First-principles data

InSe (indium monoselenide), sheet
functional: PBEsol
calculated lowest direct band-gap energy E$_{dir}$: 1.718 eV

Zr2V6PbO18 (space group P-1)
functional: r2SCAN
maximum spin magnetic moment on a single atom: 1.030 μ_B

Cd$_{10}$SSe$_8$Te (space group No. 8)
functional: PET-MAD-S 1.6 (machine-learned potential)
cell volume per atom: 29 Å³ per atom

CoNiSi$_2$ (space group No. 123), lattice fixed to that of CoPdSi$_2$
functional: PBEsol
density of electronic states g(E) within roughly 0.2 eV on either side of the Fermi level: 0.636 states/eV per atom
average electron speed at the Fermi level: 3.825 10⁵ m/s
spin polarization near E$_F$: -35.18 %
maximum spin magnetic moment on a single atom: 0.431 μ_B

hexagonal La2O3 (space group P-3m1)
functional: PBE
calculated lowest direct band-gap energy E$_{dir}$: 3.971 eV
experiment: La2O3 (C-form, Ia-3): optical gap 5.6 eV (film, onset of strong absorption, UV absorption edge)

WMoS2Se2 (space group P3m1), +1% uniaxial strain along [11-20]
functional: GFN1-xTB (tight binding)
orientationally averaged effective hole mass (harmonic average): 0.647 m_0
strain energy: 0.879 meV atom⁻¹
axial stress under uniaxial loading (tensile positive): 1.537 GPa

SrCaFe$_2$O$_6$ (space group No. 123), +3% equibiaxial strain in (100)
functional: PBE
cell length c: 7.855 Å
calculated density: 4.830 g/cm3
average nearest-neighbour interatomic distance: 2.069 Å
minimum distance from Ca to its nearest neighbors: 2.658 Å
first-shell Ca bond distance (max.): 2.752 Å
strain perpendicular to the (100) plane: -2.304 %

MnFeNi$_6$ (space group No. 123), (001) biaxial strain, ε$_∥$ = +1.6%, ε$_⊥$ = 0
functional: LDA
net spin moment: 1.1 Bohr magnetons per atom

RbMgLaMoO$_6$ (space group No. 216)
functional: LDA
remark: doubtful: it includes the strain energy of another functional's geometry
formation energy: -2.8 eV atom⁻¹

In4Te2SeS (space group P3m1), P3m1 order with 0% unlike pairs
functional: PBE+D3
calculated E$_g$: 0.2 eV

TiMo2N3 (space group P-3m1)
functional: PBE
a-axis length: 2.861 Å
cell length c: 16.83 Å
calculated density: 7.846 g/cm3
average nearest-neighbour interatomic distance: 2.157 Å
minimum distance from Mo to its nearest neighbors: 2.175 Å
first-shell Mo bond distance (max.): 2.190 Å

TiNbCl$_6$ (space group No. 225)
functional: RPBE
frequency of the lowest Γ-point optical mode (negative values denote imaginary frequencies): -52.53 cm-1